{"compound": "NiCl₂* → NiCl* + Cl* on Si-precovered Ni/Si-terminated NiSi(111) (2.6 Si/nm²)", "system": "1.16 nm² cell", "method": "rev-vdW-DF2", "remark": "this method missed its lab check on clean surfaces' barriers", "ETS − E(separately adsorbed products) [eV]": 0.81, "transition-state energy relative to the gas-phase reactant [eV]": -3.40, "ETS(covered) − ETS(clean), both relative to the gas phase [eV]": 0.54}
{"compound": "WSi₂(112) surface reaction HCN* → CH* + N* (tetragonal structure, Si-terminated slab, 14.5 at./nm² of preadsorbed Si)", "system": "1.24 nm² cell", "method": "optB88-vdW//rev-vdW-DF2", "remark": "the same calculation in rev-vdW-DF2 missed its lab check on clean surfaces' barriers; the surface itself rearranges; the search may have missed a lower arrangement of the layer", "ETS − E(separately adsorbed products) [eV]": 2.01, "transition-state energy relative to the gas-phase reactant [eV]": -1.58, "ETS(covered) − ETS(clean), both relative to the gas phase [eV]": -0.96}
{"compound": "SiH₂I₂(ads) → SiH₂I(ads) + I(ads) on tetragonal MoSi₂(112) (Si termination, I precoverage 5.6 nm⁻²)", "system": "1.24 nm² cell", "method": "r²SCAN+rVV10//rev-vdW-DF2", "remark": "the same calculation in rev-vdW-DF2 missed its lab check on clean surfaces' barriers; the surface itself rearranges; the layer rearranges into a higher form than its reference, and a lower one may exist; an adsorbed state may be short-lived; the barrier may be far too high, as the path may not begin at the reactant's lowest pose; the search may have missed a lower arrangement of the layer", "ETS − E(separately adsorbed products) [eV]": 1.03}
{"compound": "O₂(ad) → 2 O(ad) on the Me-amd-precovered Ru(101̄5) surface, 2.4 Me-amd per nm²", "system": "1.69 nm² cell, Me-amd: N,N'-dimethylacetamidinate", "method": "rev-vdW-DF2", "remark": "this method missed its lab check on clean surfaces' barriers", "ETS − E(separately adsorbed products) [eV]": 3.50}
{"compound": "elementary step CoCl₂* → CoCl* + Cl* on CoSi(100) (Co/Si termination, H precoverage 15.4 nm⁻²)", "system": "1.17 nm² cell", "method": "RPBE//rev-vdW-DF2", "remark": "the program warned about an electronic state; the barrier may be too high, as the path starts above the reactants' lowest state", "ETS − E(separately adsorbed products) [eV]": 0.55}
{"compound": "SiH₂I₂* → SiHI₂* + H* on NbSi₂(101̄2), Si-terminated, 7.8 CH₃ nm⁻² precoverage", "system": "1.53 nm² cell", "method": "RPBE//rev-vdW-DF2", "remark": "the surface itself rearranges; the layer rearranges into a higher form than its reference, and a lower one may exist; an adsorbate has partly split; may include a further rebuilding of the surface", "ETS − E(separately adsorbed products) [eV]": 1.54}
{"compound": "elementary step CH₃CH₂OH* → CH₃CHOH* + H* on the Rh(111) surface precovered by 2.5 Me-amd nm⁻²", "system": "1.57 nm² cell, Me-amd: N,N'-dimethylacetamidinate", "method": "RPBE//rev-vdW-DF2", "ETS − E(separately adsorbed products) [eV]": 0.64}
{"compound": "elementary step AlH(CH₃)₂* → Al(CH₃)₂* + H* on Al₃Sc(111) (Al/Sc termination, Br precoverage 8.6 nm⁻²)", "system": "1.16 nm² cell", "method": "optB88-vdW//rev-vdW-DF2", "remark": "the same calculation in rev-vdW-DF2 missed its lab check on clean surfaces' barriers; the layer rearranges into a higher form than its reference, and a lower one may exist; an adsorbed state may be short-lived; the saddle has no imaginary mode on a rigid slab", "ETS − E(separately adsorbed products) [eV]": 0.68}
{"compound": "reaction Si3H8* → SiH3SiH2* + SiH3* on Ru/Si-terminated CsCl-type RuSi(110) precovered with 2.1 tmm per nm²", "system": "0.97 nm² cell, tmm: trimethylenemethane", "method": "optB88-vdW//rev-vdW-DF2", "remark": "the same calculation in rev-vdW-DF2 missed its lab check on clean surfaces' barriers; a bond is so stretched that an adsorbate may be little more than its pieces; the barrier may be far too high, as the path may not begin at the reactant's lowest pose; the layer rearranges into a higher form than its reference, and a lower one may exist", "ETS − E(separately adsorbed products) [eV]": 2.32}
{"compound": "the reaction SiH2I2* → SiH2I* + I* on Ni-terminated δ-Ni2Si(100) (axes b < a < c) precovered with 5.7 Cl per nm²", "system": "1.05 nm² cell", "method": "optB88-vdW//rev-vdW-DF2", "remark": "the same calculation in rev-vdW-DF2 missed its lab check on clean surfaces' barriers", "ETS − E(separately adsorbed products) [eV]": 1.59, "transition-state energy relative to the gas-phase reactant [eV]": -1.06, "ETS(covered) − ETS(clean), both relative to the gas phase [eV]": 1.20}
{"compound": "HCOOH* → HCOO* + H* on Mo(321) precovered with 6.3 Br/nm²", "system": "1.11 nm² cell", "method": "RPBE//rev-vdW-DF2", "ETS − E(separately adsorbed products) [eV]": 1.27, "ETS(covered) − ETS(clean), both relative to the gas phase [eV]": 0.45}
{"compound": "the reaction H2* → 2 H* on Al/Ir-terminated IrAl(110) precovered with 4.9 I per nm²", "system": "1.02 nm² cell", "method": "RPBE//rev-vdW-DF2", "ETS − E(separately adsorbed products) [eV]": 1.68, "transition-state energy relative to the gas-phase reactant [eV]": 1.33}
{"compound": "reaction AlH(CH₃)₂* → AlH(CH₃)* + CH₃* on Al-terminated Al₃Ti(110) precovered with 3.6 CH₃CH(CH₃)O per nm²", "system": "1.4 nm² cell", "method": "optB88-vdW//rev-vdW-DF2", "remark": "the same calculation in rev-vdW-DF2 missed its lab check on clean surfaces' barriers; the layer rearranges into a higher form than its reference, and a lower one may exist; only an estimate, as no saddle converged", "ETS − E(separately adsorbed products) [eV]": 0.79, "transition-state energy relative to the gas-phase reactant [eV]": -0.92}
{"compound": "decomposition of SiH₂I₂* to SiH₂I* + I* over silicon-terminated CoSi₂(111) with preadsorbed cobalt (5.4 atoms/nm²)", "system": "1.12 nm² cell", "method": "r²SCAN+rVV10//rev-vdW-DF2", "remark": "the same calculation in rev-vdW-DF2 missed its lab check on clean surfaces' barriers; may include the slab's own magnetism; the saddle has no imaginary mode on a rigid slab; the barrier may be too low, as DFT didn't follow the whole path; an earlier saddle may be higher", "ETS − E(separately adsorbed products) [eV]": 1.74}
{"compound": "the reaction Si2H6* → SiH3SiH2* + H* on Si-terminated IrSi(011) (axes b < a < c) precovered with 2.5 CH2CHCH2 per nm²", "system": "1.57 nm² cell", "method": "optB88-vdW//rev-vdW-DF2", "remark": "the same calculation in rev-vdW-DF2 missed its lab check on clean surfaces' barriers; the saddle has no imaginary mode on a rigid slab; the saddle is mainly another motion than the bond's breaking", "ETS − E(separately adsorbed products) [eV]": 1.90, "transition-state energy relative to the gas-phase reactant [eV]": -0.29}
{"compound": "the reaction SiHI2* → SiI2* + H* on Si-terminated Mo3Si(110) precovered with 5.9 O per nm²", "system": "1.35 nm² cell", "method": "optB88-vdW//rev-vdW-DF2", "remark": "the same calculation in rev-vdW-DF2 missed its lab check on clean surfaces' barriers; the layer rearranges into a higher form than its reference, and a lower one may exist; an adsorbed state may be short-lived", "ETS − E(separately adsorbed products) [eV]": 0.48}